Calculated properties

crystal; space group; case; method; calculated band gap [eV]
CaIn2; P63/mmc; +1.5% biaxial strain in the (11-20) plane; DFT (r2SCAN); 0.00
Ga3Al5As8; P1; -; DFT (LDA); 1.13